Calculated properties

Compound  Space group  System  Method  Result
RbScO2  P63/mmc  +2% uniaxial strain along [1-100], other dimensions held  GGA-PBEsol  strain energy per atom 3.790 meV/atom; uniaxial stress σ (positive in tension) 4.154 GPa
rhombohedral lithium hydride (LiH)  R3m, #160  -1.5% biaxial strain in the (0001) plane  r²SCAN  strain energy per atom 1.311 meV/atom; half-trace of the in-plane stress tensor (compression negative) -1.765 GPa
cubic red copper oxide (Cu2O)  Pn-3m, #224  +3% biaxial strain in the (111) plane  r²SCAN  strain energy per atom 3.531 meV/atom; half-trace of the in-plane stress tensor (compression negative) 1.775 GPa
rhombohedral Ba2LaTaO6  R-3, #148  -3% biaxial strain in the (0001) plane, other dimensions held  r²SCAN  strain energy per atom 31.87 meV/atom; half-trace of the in-plane stress tensor (compression negative) -11.30 GPa
trigonal Se  P3121  -1% biaxial strain in the (10-10) plane  rev-vdW-DF2  strain energy per atom 1.005 meV/atom; half-trace of the in-plane stress tensor (compression negative) -0.601 GPa
orthorhombic columbium (Nb)  Fddd, #70  +1.5% biaxial strain in the (010) plane  GFN1-xTB (tight binding)  strain energy per atom 1.770 meV/atom; half-trace of the in-plane stress tensor (compression negative) 0.917 GPa
TaMn4Ru  F-43m  -1% biaxial strain in the (111) plane  MACE-MPA-0 (machine-learned potential)  strain energy per atom 2.535 meV/atom; half-trace of the in-plane stress tensor (compression negative) -3.407 GPa
monoclinic ordered Cd0.4Hg0.4Zn0.2Se  Cm, #8  -1.5% biaxial strain in the (001) plane  r²SCAN  strain energy per atom 2.370 meV/atom; half-trace of the in-plane stress tensor (compression negative) -0.915 GPa
SrHfO3  Cmcm  +1% biaxial strain in the (001) plane  r²SCAN  strain energy per atom 2.651 meV/atom; half-trace of the in-plane stress tensor (compression negative) 3.087 GPa
rock-salt titanium(IV) carbide  Fm-3m, #225  +2% uniaxial strain along [111], other dimensions held  GFN1-xTB (tight binding)  strain energy per atom 5.597 meV/atom; uniaxial stress σ (positive in tension) 8.673 GPa
2H-WS2  P63/mmc  +2.25% shear strain between [0001] and [1-100]  r²SCAN+D3(BJ)  strain energy per atom 0.475 meV/atom; shear component of the stress tensor 0.370 GPa
monoclinic CsKAgSb  P2_1/m, #11  -3.6% biaxial strain in the (001) plane, other dimensions held  vdW-DF-cx  strain energy per atom 13.03 meV/atom; half-trace of the in-plane stress tensor (compression negative) -1.749 GPa
β-trisilicon tetranitride  P6_3/m, #176  -2.25% uniaxial strain along [11-20]  GGA-PBEsol  strain energy per atom 5.116 meV/atom; uniaxial stress σ (positive in tension) -6.840 GPa
orthorhombic InSbSe3  Cmc2_1, #36  +3% uniaxial strain along [100]  DFT-LDA  strain energy per atom 4.759 meV/atom; uniaxial stress σ (positive in tension) 1.951 GPa
monoclinic Li2TeIBr5  Cm, #8  +2% uniaxial strain along [100], other dimensions held  PBEsol+D3(BJ)  strain energy per atom 1.338 meV/atom; uniaxial stress σ (positive in tension) 0.860 GPa
tetragonal ordered CdSn0.5Si0.5P2  I-4, #82  -1.2% biaxial strain in the (110) plane  mBEEF  strain energy per atom 3.309 meV/atom; half-trace of the in-plane stress tensor (compression negative) -1.718 GPa
monoclinic ordered Ba0.5Sr0.25Ca0.25S  P2/m, #10  +1.5% uniaxial strain along [100]  PET-OMAD-S (machine-learned potential)  strain energy per atom 1.177 meV/atom; uniaxial stress σ (positive in tension) 0.886 GPa
zinc-blende Si0.5Ge0.5  F-43m, #216  +1.5% shear strain between [001] and [110]  GGA-PBEsol  strain energy per atom 1.040 meV/atom; shear component of the stress tensor 1.047 GPa
tetragonal YbNi2Si2  I4/mmm, #139  +1.5% biaxial strain in the (100) plane  MACE-MPA-0 (machine-learned potential)  strain energy per atom 4.441 meV/atom; half-trace of the in-plane stress tensor (compression negative) 3.045 GPa
Cs5H3F2  C2/m  -2.4% biaxial strain in the (001) plane  GGA-PBEsol  strain energy per atom 3.233 meV/atom; half-trace of the in-plane stress tensor (compression negative) -0.780 GPa
CdZnS2  R3m  -2.4% uniaxial strain along [0001], other dimensions held  GGA-PBEsol  strain energy per atom 5.456 meV/atom; uniaxial stress σ (positive in tension) -3.042 GPa
orthorhombic palladium diselenide (PdSe2)  Pbca, #61  +2% uniaxial strain along [100]  optB86b-vdW  strain energy per atom 0.895 meV/atom; uniaxial stress σ (positive in tension) 0.762 GPa
BaSrO4  Cmmm  +1% biaxial strain in the (100) plane, other dimensions held  r²SCAN+D4  strain energy per atom 1.810 meV/atom; half-trace of the in-plane stress tensor (compression negative) 1.836 GPa
orthorhombic Na2PtSe2  Cmc2_1, #36  -1.2% uniaxial strain along [010]  r²SCAN  strain energy per atom 0.370 meV/atom; uniaxial stress σ (positive in tension) -0.446 GPa